At the r2SCAN meta-GGA level, Ta3HgN [#63] shows an E_form of -0.41 eV atom⁻¹.